| formula | symmetry | system | method | remark | result | experiment |
|---|---|---|---|---|---|---|
| InCu4Ca | F-43m | - | RPBE | - | unit cell dimension a 7.3801 angstrom | - |
| rutile-structured TiO2 with 2 gallium substituted for titanium and 1 missing oxygen atom per 8 formula units | - | stress-free P1 cell, most stable atomic arrangement found, axes from the ideal rutile unit cell (a ≤ b) | r2SCAN+rVV10 | not checked against measurements | unit-cell dimension a 4.581 angstrom; b-axis length 4.581 angstrom; cell parameter along the c axis 2.974 angstrom; V_cell/Z 31.19 Å³; largest departure of a unit-cell angle from 90° 1.8 ° | - |
| wurtzite-structure GaN containing 12.5 at.% lithium and 25 at.% silicon relative to total cations | - | zero stress, one Ga30Si12Li6N48 special quasirandom structure (SQS) | DFT (r2SCAN) | not checked against measurements | a-axis length 3.122 angstrom; unit-cell edge c 5.079 angstrom | - |
| hexagonal wurtzite Al0.67Sc0.33N with a cation-site Ti fraction of 8.33% and an anion-site C fraction of 8.33% | - | zero stress, one Al28Sc16Ti4C4N44 special quasirandom structure (SQS) | DFT (PBEsol) | not checked against measurements | a-axis length 3.317 angstrom; unit-cell edge c 4.892 angstrom | - |
| wurtzite Al0.75Sc0.25N with Ca on 18.8% of the cation sites and compensating vacancies on 6.25% of the N sites | - | stress-free, one quasi-random Al27Sc12Ca9N45 cell | DFT (r2SCAN) | not checked against measurements | a-axis length 3.495 angstrom; unit-cell edge c 4.587 angstrom | - |
| perovskite-phase SrTiO3 with 1 magnesium and 1 tungsten co-substituted for titanium in every 4 formula units | - | most stable configuration found, fully relaxed, P-1 symmetry, pseudocubic a ≤ b ≤ c | DFT (PBEsol) | not checked against measurements | unit-cell dimension a 3.906 angstrom; b-axis length 3.912 angstrom; cell parameter along the c axis 3.943 angstrom; V_cell/Z 60.25 Å³; mean octahedron–anion–octahedron bond angle 168.4 °; largest departure of a unit-cell angle from 90° 0.2 ° | - |
| perovskite compound PbTiO3 | - | coherent (001) layer, biaxial misfit strain um = +2%, Amm2 phase, pseudo-cubic axes ordered a ≤ b | DFT (PBEsol) | not checked against measurements | unit-cell dimension a 4.071 angstrom; b-axis length 4.071 angstrom; cell parameter along the c axis 3.826 angstrom; V_cell/Z 63.39 Å³; mean octahedron–anion–octahedron bond angle 165.0 ° | - |
| Al3Cu2 | P-3m1 | - | DFT (r2SCAN) | - | unit cell dimension a 4.102 angstrom; unit-cell edge length c 4.9909 angstrom | a = 4.106, c = 5.094 Å (τ3) |
| Y-doped layered hexagonal GaN (33.3% of cation sites, layers held flat) | - | zero stress, one Ga32Y16N48 special quasirandom structure (SQS) | r2SCAN+rVV10 | not checked against measurements | a-axis length 3.537 angstrom; unit-cell edge c 4.803 angstrom | - |
| ZrO2 (polar orthorhombic Pca2₁) doped with Lu on 18.8% of the cation sublattice and charge-balanced by vacancies on 4.69% of O sites | - | zero stress, one Zr26Lu6O61 special quasirandom structure (SQS) | DFT (r2SCAN) | not checked against measurements; the polar phase is strongly distorted | a-axis length 5.244 angstrom; b-axis lattice constant 5.128 angstrom; unit-cell edge c 5.146 angstrom | - |
| Sr4Ti3O10 in the Ruddlesden-Popper structure | - | (001) film at -3% biaxial strain, space group Cmce, the ideal Ruddlesden-Popper cell's axes a ≤ b | DFT (PBEsol) | not checked against measurements; the Ruddlesden-Popper cell can't hold tilts that may lower it | unit-cell dimension a 3.770 angstrom; b-axis length 3.770 angstrom; cell parameter along the c axis 28.779 angstrom; V_cell/Z 204.52 Å³; mean octahedron–anion–octahedron bond angle 167.7 ° | - |
| layered hexagonal (held flat) Al0.83Sc0.17N with Lu on 8.33% of the cation sites | - | stress-free, one quasi-random Al36Sc8Lu4N48 cell | DFT (PBEsol) | not checked against measurements | a-axis length 3.415 angstrom; unit-cell edge c 4.281 angstrom | - |
| Pt3Ge2 | Cmcm | axes a < c < b | DFT (r2SCAN) | - | unit cell dimension a 3.488 angstrom; cell length b 12.224 angstrom; unit-cell edge length c 7.596 angstrom | - |
| NaCl-type AlN with Ga substituting 16.7% of the cations | - | zero stress, one Al40Ga8N48 special quasirandom structure (SQS) | DFT (r2SCAN) | - | a-axis length 4.071 angstrom | - |
| CaTiO3-based perovskite alloy with 4 La on the Ca sublattice and 4 Al on the Ti sublattice per 8 formula units | - | one SQS supercell relaxed to zero stress, P1 symmetry, pseudocubic a ≤ b ≤ c | r2SCAN+rVV10 | not checked against measurements | unit-cell dimension a 3.789 angstrom; b-axis length 3.809 angstrom; cell parameter along the c axis 3.814 angstrom; V_cell/Z 55.04 Å³ | - |
| ZrO2:(La,Nb) in the polar Pca2₁ phase, on 6.25% and 6.25% of cation sites respectively | - | (001) growth plane, +2% biaxial strain, disorder represented by a single quasi-random Zr28La2Nb2O64 supercell | DFT (PBEsol) | not checked against measurements | a-axis length 5.383 angstrom; b-axis lattice constant 5.188 angstrom; unit-cell edge c 5.045 angstrom | - |
| wurtzite-structure AlN containing 4.17 at.% calcium and 2.08 at.% vanadium relative to total cations | - | zero stress, one Al45Ca2VN48 special quasirandom structure (SQS) | DFT (PBEsol) | not checked against measurements | a-axis length 3.143 angstrom; unit-cell edge c 5.008 angstrom | - |
| zb-GaN:Lu with Lu on 4.17% of cation sites | - | zero stress, one Ga46Lu2N48 special quasirandom structure (SQS) | DFT (PBEsol) | not checked against measurements | a-axis length 4.523 angstrom | - |
| 180° DW on (10-10) in wurtzite-type Al0.833Lu0.167N | - | inversion boundary IDB* with zigzag structure, one sample of random alloy disorder on 216 sites | r2SCAN+rVV10 | - | a-axis lattice constant of the single-domain state 3.206 angstrom; c-axis lattice constant of the single-domain state 5.055 angstrom | - |
| rs-Al0.67Sc0.33N doped with 6.25 cat.% Zn and compensated by V_N on 2.08% of the N sites | - | zero stress, one Al29Sc16Zn3N47 special quasirandom structure (SQS) | DFT (PBEsol) | not checked against measurements | a-axis length 4.229 angstrom | - |
| Sr5Ti4O13 in the Ruddlesden-Popper structure | - | (001) film at -0.5% biaxial strain, space group Ccce, the ideal Ruddlesden-Popper cell's axes a ≤ b | DFT (LDA) | not checked against measurements | unit-cell dimension a 3.829 angstrom; b-axis length 3.829 angstrom; cell parameter along the c axis 35.646 angstrom; V_cell/Z 261.25 Å³; mean octahedron–anion–octahedron bond angle 173.8 ° | - |
| hexagonal wurtzite AlN with a cation-site Hf fraction of 8.33% and an anion-site C fraction of 8.33% | - | zero stress, one Al44Hf4C4N44 special quasirandom structure (SQS) | DFT (PBEsol) | not checked against measurements | a-axis length 3.182 angstrom; unit-cell edge c 4.945 angstrom | - |
| anatase TiO2 with 1 Al for Ti and 1 V for Ti in 16 formula units | - | lowest arrangement found, stress-free, space group P1, the ideal anatase cell's axes a ≤ b | DFT (PBEsol) | not checked against measurements | unit-cell dimension a 3.756 angstrom; b-axis length 3.769 angstrom; cell parameter along the c axis 9.489 angstrom; V_cell/Z 33.58 Å³; largest departure of a unit-cell angle from 90° 0.2 ° | - |
| TiO2 (anatase, 16 f.u.) with Sr on 1 of the Ti sites and F on 2 of the O sites | - | lowest-energy arrangement identified, zero stress, space group P-4m2, ideal anatase cell setting with a ≤ b | r2SCAN+rVV10 | not checked against measurements | unit-cell dimension a 3.778 angstrom; b-axis length 3.778 angstrom; cell parameter along the c axis 10.016 angstrom; V_cell/Z 35.74 Å³ | - |
| layered hexagonal (held flat) GaN with La on 16.7% of the cation sites | - | clamped to the wurtzite phase's (0001) plane at +1% biaxial strain, one quasi-random Ga40La8N48 cell | DFT (r2SCAN) | not checked against measurements | a-axis length 3.355 angstrom; unit-cell edge c 5.422 angstrom | - |
| Lu-doped layered hexagonal AlN (25% of cation sites, layers held flat) | - | zero stress, one Al36Lu12N48 special quasirandom structure (SQS) | DFT (LDA) | not checked against measurements | a-axis length 3.414 angstrom; unit-cell edge c 4.324 angstrom | - |
| polar orthorhombic (Pca21) HfO2 with 50% Zr on the cation sites, the dopants filling adjacent cation planes in turn, normal to the a axis | - | Hf16Zr16O64 cell at its equilibrium lattice parameters | DFT (PBEsol) | - | a-axis length 5.243 angstrom; b-axis lattice constant 5.034 angstrom; unit-cell edge c 5.056 angstrom | - |
| Mg-Nb codoped zincblende GaN with 33.3% and 16.7% of the cations replaced, respectively | - | zero stress, one Ga24Mg16Nb8N48 special quasirandom structure (SQS) | DFT (PBEsol) | not checked against measurements | a-axis length 4.625 angstrom | - |
| Hf0.5Zr0.5O2 (polar orthorhombic Pca2₁) doped with Lu on 12.5% of the cation sublattice and charge-balanced by vacancies on 3.12% of O sites | - | zero stress, one Hf14Zr14Lu4O62 special quasirandom structure (SQS) | r2SCAN+rVV10 | not checked against measurements | a-axis length 5.243 angstrom; b-axis lattice constant 5.067 angstrom; unit-cell edge c 5.112 angstrom | - |
| Ca-doped SrTiO3 perovskite (3 Ca replacing Sr per 8 f.u.) | - | single SQS realization in space group Pm, no external stress, a ≤ b ≤ c in the pseudocubic frame | r2SCAN+rVV10 | not checked against measurements | unit-cell dimension a 3.858 angstrom; b-axis length 3.875 angstrom; cell parameter along the c axis 3.877 angstrom; V_cell/Z 57.95 Å³ | - |
| planar-constrained hexagonal h-GaN with 8.33% of the cations replaced by Sr and 8.33% by Zr | - | zero stress, one Ga40Sr4Zr4N48 special quasirandom structure (SQS) | DFT (LDA) | not checked against measurements | a-axis length 3.396 angstrom; unit-cell edge c 4.690 angstrom | - |
| perovskite compound SrCeO3 | - | Pnma, stress-free, axes apc ≤ bpc ≤ cpc | DFT (LDA) | this method missed its lab check | unit-cell dimension a 4.232 angstrom; b-axis length 4.245 angstrom; cell parameter along the c axis 4.245 angstrom; V_cell/Z 76.24 Å³ | - |